## NbPtRu$_2$ (space group P4/mmm)
HSE06 results
density of states within about 0.2 eV of the Fermi energy: 0.465 states/eV per atom
mean carrier speed at the Fermi energy: 6.520 10⁵ m/s
G$_H$: 190.6 GPa
modulus of elasticity (Hill average): 473.5 GPa
C11: 513.3 GPa
C12: 181.6 GPa

## Hf3TaAs (space group Pm-3m)
PBEsol results
density of states within about 0.2 eV of the Fermi energy: 0.712 states/eV per atom
G$_H$: 56.72 GPa
modulus of elasticity (Hill average): 148.2 GPa
C11: 300.3 GPa
C12: 41.63 GPa
C44: 30.21 GPa

## CGaMo$_2$ MAX phase (space group P6$_3$/mmc), +2% axial strain along [1$\bar{1}$00] at fixed cross-section
r2SCAN results
density of states within about 0.2 eV of the Fermi energy: 0.555 states/eV per atom
energy difference ΔE with respect to the unstrained lattice: 4.929 meV atom⁻¹
uniaxial stress (tension positive): 5.875 GPa

## AlCd$_2$ (space group Cmmm)
vdW-DF-cx results
density of states within about 0.2 eV of the Fermi energy: 0.330 states/eV per atom

## BaO$_2$Ru$_2$S$_4$ (space group C2), at the lattice parameters of CaRu$_2$S$_4$O$_2$
HSE06 results
density of states within about 0.2 eV of the Fermi energy: 0.109 states/eV per atom

## Mg6GaSn (space group P4/mmm)
rMS-RPBEl results
density of states within about 0.2 eV of the Fermi energy: 0.442 states/eV per atom

## Cu$_6$ScZr (space group P4/mmm)
r2SCAN results
density of states within about 0.2 eV of the Fermi energy: 0.798 states/eV per atom

## Se$_2$V$_3$ (space group I4/mmm)
HSE06+D3(BJ) results
density of states within about 0.2 eV of the Fermi energy: 0.378 states/eV per atom
G$_H$: 69.54 GPa
modulus of elasticity (Hill average): 171.5 GPa
C11: 353.9 GPa
C12: 83.54 GPa
C13: 29.53 GPa

## Ge$_3$Si$_2$Sn$_3$ (space group P3m1)
PBEsol results
density of states within about 0.2 eV of the Fermi energy: 0.095 states/eV per atom
G$_H$: 34.69 GPa
modulus of elasticity (Hill average): 87.19 GPa
C11: 107.1 GPa
C12: 39.78 GPa
C13: 28.48 GPa

## L12 Rh$_3$Ta, +2.4% axial strain along [001] at fixed cross-section
TM results
density of states within about 0.2 eV of the Fermi energy: 0.531 states/eV per atom
mean carrier speed at the Fermi energy: 5.137 10⁵ m/s
energy difference ΔE with respect to the unstrained lattice: 11.06 meV atom⁻¹
uniaxial stress (tension positive): 10.29 GPa

## P$_2$Sc$_3$Se (space group Immm)
AM05 results
density of states within about 0.2 eV of the Fermi energy: 0.286 states/eV per atom

## MgZrNi4 (space group F-43m)
rMS-RPBEl results
density of states within about 0.2 eV of the Fermi energy: 0.613 states/eV per atom

## SiZnZr (space group P$\bar{6}$m2)
PBEsol results
density of states within about 0.2 eV of the Fermi energy: 0.157 states/eV per atom
mean carrier speed at the Fermi energy: 4.448 10⁵ m/s
direction-averaged ω$_p$: 2.475 eV
ab-plane unscreened plasma frequency: 2.400 eV
bare c-axis plasma frequency ω$_p$,c: 2.618 eV
mean ρ$_0$ × λ over crystal directions: 41.54 10⁻¹⁶ Ω m²

## MnNi$_5$ (space group Cmmm), sheared by +3.38% between the [100] and [010] axes
SOGGA results
density of states within about 0.2 eV of the Fermi energy: 1.182 states/eV per atom
electron spin polarization in an energy window around E$_F$: -19.06 %
largest atomic spin magnetic moment: 3.043 Bohr magnetons
energy difference ΔE with respect to the unstrained lattice: 5.778 meV atom⁻¹
shear stress σ$_s$: 5.178 GPa

## GaAuBi2 (space group R3m), at 1.5 GPa
PBEsol results
density of states within about 0.2 eV of the Fermi energy: 0.508 states/eV per atom
mean carrier speed at the Fermi energy: 6.291 10⁵ m/s

## Al$_2$CuTa$_3$ (space group P2/m)
r2SCAN+rVV10 results
density of states within about 0.2 eV of the Fermi energy: 0.494 states/eV per atom